DFT results

BF₄Tl [Fm3̄m, No. 225]; DFT (r2SCAN); total magnetic moment per atom: 0.00 μB per atom